First-principles data

compound & symmetry & case & functional & remark & result \\
\hline
InTeS & P21/c & holes & HSE06+SOC & - & absolute Seebeck coefficient S(T = 600 K) at doping level N = 1e+18 cm⁻³ 217 uV/K; absolute Seebeck coefficient S(T = 600 K) at doping level N = 1e+19 cm⁻³ 465 uV/K; absolute Seebeck coefficient S(T = 600 K) at doping level N = 1e+20 cm⁻³ 284 uV/K; absolute Seebeck coefficient S(T = 600 K) at doping level N = 1e+21 cm⁻³ 90 uV/K \\
AlGa$_2$AsTe$_3$ & Cm & p-type carriers & HSE06+SOC & - & absolute Seebeck coefficient S(T = 600 K) at doping level N = 1e+18 cm⁻³ 574 uV/K; absolute Seebeck coefficient S(T = 600 K) at doping level N = 1e+19 cm⁻³ 380 uV/K; absolute Seebeck coefficient S(T = 600 K) at doping level N = 1e+20 cm⁻³ 195 uV/K; absolute Seebeck coefficient S(T = 600 K) at doping level N = 1e+21 cm⁻³ 48 uV/K \\
La$_2$Al$_4$O$_9$ (lanthanum aluminum oxide) & Pbam & mobile electrons & r2SCAN+SOC & - & absolute Seebeck coefficient S(T = 600 K) at doping level N = 1e+18 cm⁻³ -761 uV/K; absolute Seebeck coefficient S(T = 600 K) at doping level N = 1e+19 cm⁻³ -563 uV/K; absolute Seebeck coefficient S(T = 600 K) at doping level N = 1e+20 cm⁻³ -365 uV/K; absolute Seebeck coefficient S(T = 600 K) at doping level N = 1e+21 cm⁻³ -170 uV/K \\
C$_2$H$_{10}$Ce$_2$F$_{10}$N$_2$ & C2/c & p-type carriers & r2SCAN+SOC & The holes are so heavy that they may hop rather than move in bands, which the calculation assumes & absolute Seebeck coefficient S(T = 600 K) at doping level N = 1e+18 cm⁻³ 838 uV/K; absolute Seebeck coefficient S(T = 600 K) at doping level N = 1e+19 cm⁻³ 640 uV/K; absolute Seebeck coefficient S(T = 600 K) at doping level N = 1e+20 cm⁻³ 442 uV/K; absolute Seebeck coefficient S(T = 600 K) at doping level N = 1e+21 cm⁻³ 245 uV/K \\
Mg$_2$HfO$_4$ (magnesium hafnium oxide) & Fd$\bar{3}$m & p-type carriers & HSE06+SOC & - & absolute Seebeck coefficient S(T = 600 K) at doping level N = 1e+18 cm⁻³ 828 uV/K; absolute Seebeck coefficient S(T = 600 K) at doping level N = 1e+19 cm⁻³ 630 uV/K; absolute Seebeck coefficient S(T = 600 K) at doping level N = 1e+20 cm⁻³ 431 uV/K; absolute Seebeck coefficient S(T = 600 K) at doping level N = 1e+21 cm⁻³ 234 uV/K \\
C$_{20}$H$_{26}$O$_{16}$Zn$_2$ & P$\bar{1}$ & p-type carriers & HSE06+SOC & The holes are so heavy that they may hop rather than move in bands, which the calculation assumes & absolute Seebeck coefficient S(T = 600 K) at doping level N = 1e+18 cm⁻³ 717 uV/K; absolute Seebeck coefficient S(T = 600 K) at doping level N = 1e+19 cm⁻³ 518 uV/K; absolute Seebeck coefficient S(T = 600 K) at doping level N = 1e+20 cm⁻³ 318 uV/K; absolute Seebeck coefficient S(T = 600 K) at doping level N = 1e+21 cm⁻³ 102 uV/K \\
AlGaSbAs & R3m & mobile electrons & r2SCAN+SOC & The undoped crystal's own electrons and holes change the coefficient by 10 μV/K or more up to 10¹⁹ per cm³ at 300 K, up to 10¹⁹ at 600 K and up to 10¹⁹ at 900 K, and the second set's often at heavier doping and lower temperature too. Those values hang on the gap, and on giving electrons and holes the same relaxation time. r2SCAN usually makes a gap too narrow. HSE06 gives these bands a gap of 0.04 eV; Its coefficient falls faster with doping than any band allows, so the sums have failed & absolute Seebeck coefficient S(T = 600 K) at doping level N = 1e+18 cm⁻³ -42 uV/K; absolute Seebeck coefficient S(T = 600 K) at doping level N = 1e+19 cm⁻³ -84 uV/K; absolute Seebeck coefficient S(T = 600 K) at doping level N = 1e+20 cm⁻³ -56 uV/K \\
SrAg$_4$Sb$_2$ (strontium silver antimonide) & R$\bar{3}$m & p-type carriers & r2SCAN+SOC & The undoped crystal's own electrons and holes change the coefficient by 10 μV/K or more up to 10²¹ per cm³ at 300 K, up to 10²¹ at 600 K and up to 10²¹ at 900 K, and the second set's often at heavier doping and lower temperature too. Those values, of which some even have their sign reversed, hang on the overlap, and on giving electrons and holes the same relaxation time. r2SCAN can close a real gap. HSE06 gives these bands no gap & absolute Seebeck coefficient S(T = 600 K) at doping level N = 1e+18 cm⁻³ -21 uV/K; absolute Seebeck coefficient S(T = 600 K) at doping level N = 1e+19 cm⁻³ -20 uV/K; absolute Seebeck coefficient S(T = 600 K) at doping level N = 1e+20 cm⁻³ -19 uV/K; absolute Seebeck coefficient S(T = 600 K) at doping level N = 1e+21 cm⁻³ 3 uV/K \\
Rb$_2$CrO$_4$ (rubidium chromium oxide) & Pnma & p-type carriers & HSE06+SOC & The holes are so heavy that they may hop rather than move in bands, which the calculation assumes & absolute Seebeck coefficient S(T = 600 K) at doping level N = 1e+18 cm⁻³ 848 uV/K; absolute Seebeck coefficient S(T = 600 K) at doping level N = 1e+19 cm⁻³ 649 uV/K; absolute Seebeck coefficient S(T = 600 K) at doping level N = 1e+20 cm⁻³ 451 uV/K; absolute Seebeck coefficient S(T = 600 K) at doping level N = 1e+21 cm⁻³ 253 uV/K \\
InBa$_2$SbO$_6$ & Fm$\bar{3}$m & mobile electrons & r2SCAN+SOC & - & absolute Seebeck coefficient S(T = 600 K) at doping level N = 1e+18 cm⁻³ -386 uV/K; absolute Seebeck coefficient S(T = 600 K) at doping level N = 1e+19 cm⁻³ -197 uV/K; absolute Seebeck coefficient S(T = 600 K) at doping level N = 1e+20 cm⁻³ -63 uV/K \\
ZnSr$_3$Sb$_2$O$_9$ & P$\bar{3}$m1 & p-type carriers & HSE06+SOC & - & absolute Seebeck coefficient S(T = 600 K) at doping level N = 1e+18 cm⁻³ 813 uV/K; absolute Seebeck coefficient S(T = 600 K) at doping level N = 1e+19 cm⁻³ 615 uV/K; absolute Seebeck coefficient S(T = 600 K) at doping level N = 1e+20 cm⁻³ 417 uV/K; absolute Seebeck coefficient S(T = 600 K) at doping level N = 1e+21 cm⁻³ 220 uV/K \\
RhBa$_2$TeO$_6$ & R$\bar{3}$m & mobile electrons & HSE06+SOC & - & absolute Seebeck coefficient S(T = 600 K) at doping level N = 1e+18 cm⁻³ -739 uV/K; absolute Seebeck coefficient S(T = 600 K) at doping level N = 1e+19 cm⁻³ -541 uV/K; absolute Seebeck coefficient S(T = 600 K) at doping level N = 1e+20 cm⁻³ -343 uV/K; absolute Seebeck coefficient S(T = 600 K) at doping level N = 1e+21 cm⁻³ -147 uV/K \\
CsPrS$_2$ (cesium praseodymium sulfide) & R$\bar{3}$m & mobile electrons & HSE06 & - & absolute Seebeck coefficient S(T = 600 K) at doping level N = 1e+18 cm⁻³ -610 uV/K; absolute Seebeck coefficient S(T = 600 K) at doping level N = 1e+19 cm⁻³ -412 uV/K; absolute Seebeck coefficient S(T = 600 K) at doping level N = 1e+20 cm⁻³ -221 uV/K; absolute Seebeck coefficient S(T = 600 K) at doping level N = 1e+21 cm⁻³ -73 uV/K \\
BaO$_2$Pt & Cmcm, #63 & conduction electrons & HSE06+SOC & - & absolute Seebeck coefficient S(T = 600 K) at doping level N = 1e+18 cm⁻³ -528 uV/K; absolute Seebeck coefficient S(T = 600 K) at doping level N = 1e+19 cm⁻³ -331 uV/K; absolute Seebeck coefficient S(T = 600 K) at doping level N = 1e+20 cm⁻³ -149 uV/K; absolute Seebeck coefficient S(T = 600 K) at doping level N = 1e+21 cm⁻³ -45 uV/K \\
PtAs$_2$ (platinum arsenide) & Pa$\bar{3}$ & p-type carriers & HSE06+SOC & - & absolute Seebeck coefficient S(T = 600 K) at doping level N = 1e+18 cm⁻³ 601 uV/K; absolute Seebeck coefficient S(T = 600 K) at doping level N = 1e+19 cm⁻³ 417 uV/K; absolute Seebeck coefficient S(T = 600 K) at doping level N = 1e+20 cm⁻³ 227 uV/K; absolute Seebeck coefficient S(T = 600 K) at doping level N = 1e+21 cm⁻³ 89 uV/K \\
MgTi$_2$O$_5$ (magnesium titanium oxide) & C2/c & mobile electrons & r2SCAN+SOC & - & absolute Seebeck coefficient S(T = 600 K) at doping level N = 1e+18 cm⁻³ -790 uV/K; absolute Seebeck coefficient S(T = 600 K) at doping level N = 1e+19 cm⁻³ -592 uV/K; absolute Seebeck coefficient S(T = 600 K) at doping level N = 1e+20 cm⁻³ -394 uV/K; absolute Seebeck coefficient S(T = 600 K) at doping level N = 1e+21 cm⁻³ -202 uV/K \\
Ca$_4$In$_2$N (calcium indium nitride) & I4$_1$/amd & p-type carriers & HSE06+SOC & - & absolute Seebeck coefficient S(T = 600 K) at doping level N = 1e+18 cm⁻³ 14 uV/K; absolute Seebeck coefficient S(T = 600 K) at doping level N = 1e+19 cm⁻³ 14 uV/K; absolute Seebeck coefficient S(T = 600 K) at doping level N = 1e+20 cm⁻³ 14 uV/K; absolute Seebeck coefficient S(T = 600 K) at doping level N = 1e+21 cm⁻³ 15 uV/K \\
Pd2As & Cmc21 & electrons & HSE06+SOC & - & absolute Seebeck coefficient S(T = 600 K) at doping level N = 1e+18 cm⁻³ -4 uV/K; absolute Seebeck coefficient S(T = 600 K) at doping level N = 1e+19 cm⁻³ -4 uV/K; absolute Seebeck coefficient S(T = 600 K) at doping level N = 1e+20 cm⁻³ -4 uV/K; absolute Seebeck coefficient S(T = 600 K) at doping level N = 1e+21 cm⁻³ -3 uV/K \\
Al$_2$AsP & P$\bar{4}$m2 & mobile electrons & r2SCAN+SOC & - & absolute Seebeck coefficient S(T = 600 K) at doping level N = 1e+18 cm⁻³ -445 uV/K; absolute Seebeck coefficient S(T = 600 K) at doping level N = 1e+19 cm⁻³ -254 uV/K; absolute Seebeck coefficient S(T = 600 K) at doping level N = 1e+20 cm⁻³ -113 uV/K \\
Ta$_2$PdS$_6$ (tantalum palladium sulfide) & C2/m & mobile electrons & r2SCAN+SOC & The undoped crystal's own electrons and holes change the coefficient by 10 μV/K or more up to 10²⁰ per cm³ at 300 K, up to 10²⁰ at 600 K and up to 10²¹ at 900 K, and the second set's often at heavier doping and lower temperature too. Those values hang on the overlap, and on giving electrons and holes the same relaxation time. r2SCAN can close a real gap. HSE06 gives these bands a gap of 0.32 eV & absolute Seebeck coefficient S(T = 600 K) at doping level N = 1e+18 cm⁻³ -9 uV/K; absolute Seebeck coefficient S(T = 600 K) at doping level N = 1e+19 cm⁻³ -13 uV/K; absolute Seebeck coefficient S(T = 600 K) at doping level N = 1e+20 cm⁻³ -48 uV/K; absolute Seebeck coefficient S(T = 600 K) at doping level N = 1e+21 cm⁻³ -65 uV/K \\
yavapaiite-type BaGeP$_2$O$_8$ & - & p-type carriers & r2SCAN+SOC & - & absolute Seebeck coefficient S(T = 600 K) at doping level N = 1e+18 cm⁻³ 761 uV/K; absolute Seebeck coefficient S(T = 600 K) at doping level N = 1e+19 cm⁻³ 563 uV/K; absolute Seebeck coefficient S(T = 600 K) at doping level N = 1e+20 cm⁻³ 365 uV/K; absolute Seebeck coefficient S(T = 600 K) at doping level N = 1e+21 cm⁻³ 169 uV/K \\
CaSnP$_2$O$_8$ & C2/m & p-type carriers & r2SCAN+SOC & - & absolute Seebeck coefficient S(T = 600 K) at doping level N = 1e+18 cm⁻³ 749 uV/K; absolute Seebeck coefficient S(T = 600 K) at doping level N = 1e+19 cm⁻³ 551 uV/K; absolute Seebeck coefficient S(T = 600 K) at doping level N = 1e+20 cm⁻³ 353 uV/K; absolute Seebeck coefficient S(T = 600 K) at doping level N = 1e+21 cm⁻³ 156 uV/K \\
AgBiZrS$_4$ (silver bismuth zirconium sulfide) & Imma & p-type carriers & r2SCAN+SOC & The undoped crystal's own electrons and holes change the coefficient by 10 μV/K or more up to 10¹⁸ per cm³ at 900 K, and the second set's often at heavier doping and lower temperature too. Those values hang on the gap, and on giving electrons and holes the same relaxation time. r2SCAN usually makes a gap too narrow. HSE06 gives these bands a gap of 1.32 eV & absolute Seebeck coefficient S(T = 600 K) at doping level N = 1e+18 cm⁻³ 608 uV/K; absolute Seebeck coefficient S(T = 600 K) at doping level N = 1e+19 cm⁻³ 411 uV/K; absolute Seebeck coefficient S(T = 600 K) at doping level N = 1e+20 cm⁻³ 223 uV/K; absolute Seebeck coefficient S(T = 600 K) at doping level N = 1e+21 cm⁻³ 65 uV/K \\
Sr$_2$InGaS$_5$ (strontium indium gallium sulfide) & Cmc2$_1$ & p-type carriers & HSE06+SOC & - & absolute Seebeck coefficient S(T = 600 K) at doping level N = 1e+18 cm⁻³ 719 uV/K; absolute Seebeck coefficient S(T = 600 K) at doping level N = 1e+19 cm⁻³ 521 uV/K; absolute Seebeck coefficient S(T = 600 K) at doping level N = 1e+20 cm⁻³ 328 uV/K; absolute Seebeck coefficient S(T = 600 K) at doping level N = 1e+21 cm⁻³ 159 uV/K \\